Calculated properties

An In atom (bonded to 6 O; to 5 O without the defect; 2.86 Å from the defect) at interstitial H (charge +1; as a hydroxyl; nearest metals Ga at 2.4 Å, Ga at 2.6 Å, Ga at 2.7 Å, In at 2.8 Å and In at 2.9 Å) in amorphous In-Ga-O with In:Ga = 1:5 was studied in DFT-r2SCAN (remark: such values missed their lab check, which had only other elements; a learned potential made the glass; the sign means little, as η is near 1), where its quadrupole coupling C_Q of ¹¹⁵In equals -168 MHz and its field-gradient asymmetry η equals 0.95.

Within LAK on r²SCAN geometries, an H atom (neighbours Zn at 1.59 Å (which has 3 O), Zn at 1.88 Å (4 O); nearest O at 2.40 and 2.59 Å) at an O vacancy with one H 3.9 Å away (charge -1; as H on metal; the missing O was bonded to 1 In and 3 Zn; the metals nearest to the vacant site are Zn at 1.5 Å, Zn at 1.7 Å, Zn at 1.8 Å, Zn at 2.6 Å and Zn at 2.9 Å) in amorphous In-Zn-O with In:Zn = 1:3 (remark: such values missed their lab check, which had only other elements; a learned potential made the glass; metals trap two of the electrons, and in HSE06 such forms are almost never as stable as charge +1) is found to have a quadrupole coupling C_Q of ²H of 0.081 MHz and a field-gradient asymmetry η of 0.07.

A nearest-neighbor Nb_Hf–H_i pair in monoclinic HfO2 in P21/c (charge -1, spin 1/2, about C1 symmetry, nucleus: O with 2 Hf at 2.02 to 2.11 Å and 1 Nb at 2.08 Å, 2.08 Å from the atom with the most spin) was studied in DFT-HSE06, where its principal ¹⁷O hyperfine value (smallest in size) equals -4.11 MHz, its principal ¹⁷O hyperfine value (middle in size) equals 7.25 MHz, its principal ¹⁷O hyperfine value (largest in size) equals 8.45 MHz and its core-polarization part of the isotropic ¹⁷O hyperfine coupling equals 1.62 MHz.

the reaction Ni(CH2CHCH2)2* → Ni(CH2CHCH2)(CH2CHCH)* + H* on Si-terminated NiSi2(111) precovered with 5.2 I per nm² (1.15 nm² cell) was studied in harmonic transition-state theory on RPBE//rev-vdW-DF2 (remark: may be too fast, as any rise to the separated fragments isn't counted; the reactant is unbound in this method, so this means little), where its log10 of the forward rate constant in s⁻¹ (200 °C) equals 4.8, its log10 of the forward rate constant in s⁻¹ (300 °C) equals 6.2 and its log10 of the forward rate constant in s⁻¹ (400 °C) equals 7.3.

Within rev-vdW-DF2, an ordered monolayer of the sulfonic acid C12H26O3S (R-SO3H → RSO3* + H*, R = dodecyl, H* on a surface anion) on unfunctionalized RuO2(110) (surface density 5.1 molecules per nm², 2 in each cell) (remark: not checked against measurements; r2SCAN+rVV10's magnetism here may be an artefact) is found to have a work function of the uncoated surface of 5.69 eV.

Adsorbed atomic H on the (110) surface of RuAl in Pm-3m (unreconstructed, with the step along [1-11], on the vicinal (5 4 -1) surface with terraces 10.9 Å wide, one H per 10.3 Å of step) was studied in DFT-PBEsol (remark: the same calculation in r2SCAN+rVV10 missed its lab check; the binding is too near zero to tell its sign), where its binding energy to the step (from its best terrace site to its best step site, positive if it gathers at steps) equals -0.04 eV, its change in the step energy per length (on moving the H from the terrace to the step) equals 4 meV/Å, its log10 of the ratio of its best step site's occupancy to its best terrace site's (dilute Boltzmann estimate at 25 °C) equals -0.7, its log10 of the ratio of its best step site's occupancy to its best terrace site's (dilute Boltzmann estimate at 200 °C) equals -0.4 and its log10 of the ratio of its best step site's occupancy to its best terrace site's (dilute Boltzmann estimate at 400 °C) equals -0.3.

Within rev-vdW-DF2//r²SCAN+rVV10, iPrOH adsorbed on bare In0.5Ga0.5As(110) (intact molecule, surface coverage 0.69 nm^-2) (remark: the same calculation in r2SCAN+rVV10 missed its lab check; the alloy is an ordered stand-in) is found to have an adsorption energy (negative if bound) of -0.93 eV.

Within DFT-r2SCAN, the 10 O atoms (those within 4 Å of the defect) at interstitial H (charge -1; as H on metal; nearest metals Zn at 1.7 Å, Zn at 1.7 Å, Zn at 2.8 Å, Zn at 3.1 Å and Ga at 3.2 Å) in amorphous Ga-Zn-O with Ga:Zn = 1:1 (remark: not checked against measurements; a learned potential made the glass; usually not the lowest form at this charge; without the cell's charged background, about 0.2 eV higher per unit of positive charge) is found to have a mean initial-state O 1s binding-energy shift (relative to the same atoms without the defect) of -0.24 eV.

the decomposition of AlH(CH3)2* to AlH(CH3)* + CH3* on I-covered Al/Sc-terminated Al3Sc(111) at 5.2 I/nm² (surface cell area 1.16 nm²) was studied in RPBE//rev-vdW-DF2 (remark: an adsorbed state may be short-lived; only an estimate, as no saddle converged), where its activation barrier from the adsorbed reactant equals 1.06 eV.

Within r²SCAN+rVV10, the reaction Al-O + CH3OH → Al-OCH3 + H-O of one molecule with one Al-O bond in LaAlO3 (amorphous) (for cleavage of an individual 1.72 Å Al–O bond chosen for a low-lying transition state, target Al bearing 4 O, departing O shared by 1 Al and 2 La at 103° and 143° to that bond) (remark: barely checked against measurements; a learned potential made the glass; other bonds change too; probably about 0.2 eV too low, to judge by coupled cluster on molecules; the search is unsure in glasses with a metal; the attacked bond doesn't fully break; a higher saddle may lie on the way) is found to have a transition-state energy (relative to the free gas and the empty glass) of 0.65 eV.

Within optB88-vdW//rev-vdW-DF2, CH3CH(CH3)OH adsorbed on CH2CHCH2-precovered Rh(111) with 3.0 CH2CHCH2 per nm² (surface cell area 1.01 nm²) (remark: the same calculation in rev-vdW-DF2 missed its lab check on clean surfaces; it binds differently on the clean surface) is found to have a change in adsorption energy from the clean surface (positive if weaker) of 0.10 eV.

Within DFT-r2SCAN, a Ga atom (bonded to 5 O; 3.47 Å from the defect) at an O vacancy holding one H (charge -1; as H on metal; the missing O was bonded to 1 In, 1 Ga and 2 Zn; nearest metals Zn at 1.3 Å, Ga at 1.9 Å, Zn at 1.9 Å, In at 2.6 Å and Ga at 3.2 Å) in a-InGaZnO4 (cooling rate 3 K/ps) (remark: such values missed their lab check; a learned potential made the glass; it may ionize in a larger cell; metals trap two of the electrons, and in HSE06 such forms are almost never as stable as charge +1) is found to have a quadrupole coupling C_Q of ⁷¹Ga of 11.9 MHz and a field-gradient asymmetry η of 0.76.

Within rev-vdW-DF2, a cluster of 2 gold atoms on a silanized, (101)-oriented α-cristobalite SiO2 substrate with 2.4 trimethylsilyloxy and 2.4 OH groups per square nanometre (minimum-energy configuration found, non-reacted with the surface) (remark: the same calculation in r2SCAN+rVV10 missed its lab check; may include a change of the surface itself; an atom lies within the surface) is found to have a binding energy per atom against isolated adatoms (positive if bound) of 1.37 eV, an energy to detach one atom as an isolated adatom of 2.75 eV, an energy per atom relative to the bulk metal of 1.54 eV and a binding energy per atom against free atoms (positive if bound) of 1.83 eV.

PdCu in Pm-3m ([100] tensile deformation with full transverse and shear relaxation) was studied in DFT-r2SCAN (remark: past the first instability in r2SCAN), where its strain energy (at 7.5% tensile strain) equals 7.6 meV/atom, its strain energy (at 8.8% tensile strain) equals 9.2 meV/atom and its strain energy (at 10% tensile strain) equals 10.7 meV/atom.

Within PBEsol on r²SCAN+rVV10 geometries, a capacitor at V = 0 (film: wurtzite Al0.67Sc0.33N (0001), both electrodes: IrAl (001) with Ir termination) (8 cation planes thick, ordered alloy with zigzag chains of the rarer cation, CsCl-type IrAl strained to fit the film, abrupt single-domain model, polarized from bottom to top, with one N moved from the film's outermost layer into the electrode at the bottom interface, one per 83 Å², neutral cell) (remark: not checked against measurements; the electrode is strained by up to 5.7%) is found to have an energy to move that N into the electrode of 3.06 eV.

Si2H6 on the Si-terminated IrSi(011) surface (axes b < a < c) with a precoverage of 7.6 Si per nm² (surface cell area 1.57 nm²) was studied in rev-vdW-DF2 (remark: this method missed its lab check on clean surfaces), where its adsorption energy (negative if bound) equals -0.45 eV.